r2SCAN ΔSCF on r2SCAN+rVV10 geometries run on adsorbate-free Cu (100) facet, C atom (bonded to 3 H and C; one of 2 alike) of intact adsorbed Ru(EtCp)2, at a coverage of 0.99/nm² (remark: not checked against measurements; partly dissociated, with a bond stretched by over 18%) finished: core-level C 1s binding-energy shift (relative to C bonded to 3 H and C in gaseous Ru(EtCp)2, after adding the adsorbate-free surface's work function) = -0.48 eV, initial-state part of the C 1s shift (relative to C bonded to 3 H and C in gaseous Ru(EtCp)2, after adding the adsorbate-free surface's work function) = 1.32 eV, final-state (screening) part of the C 1s shift (relative to C bonded to 3 H and C in gaseous Ru(EtCp)2, after adding the adsorbate-free surface's work function) = -1.80 eV
HSE06 ΔSCF on r2SCAN+rVV10 geometries run on clean α-Al2O3(1-102), C atom (bonded to 3 H and C) of intact adsorbed EtOH, at a coverage of 0.82/nm² (remark: not checked against measurements) finished: C 1s XPS binding-energy shift relative to C bonded to 3 H and C in ethanol vapor = -0.17 eV
HSE06 ΔSCF on r2SCAN+rVV10 geometries run on α-cristobalite SiO2(101) with 4.9 single silanols per nm², C atom (in C4H11NSi; bonded to 2 H, N and C; one of 2 alike) of the adsorbed product of the step O-SiH2(NEt2)* + H → O-SiH(NEt2)* + H2 (earlier: SiH2(NEt2)2 binds at O-H and loses NEt2 as HNEt2), coverage 0.61 per nm² (remark: not checked against measurements; the product may have lower forms) finished: C 1s core-electron binding-energy shift referenced to the C with 2 H, N and C neighbours in gas-phase bis(diethylamino)silane = 0.02 eV
PBEsol ΔSCF on r2SCAN+rVV10 geometries run on bare (001) surface of monoclinic HfO2, C atom (bonded to 3 H and C; 1.9 Å above the adsorbate-free surface's top heavy atom) of intact adsorbed AlEt3, at a coverage of 0.95/nm² (remark: not checked against measurements; the surface is metastable, as it has a lower form; at best metastable, as a reacted form is lower) finished: C 1s core-level shift with respect to C bound to 3 H and one C in gas-phase triethylaluminum = -0.09 eV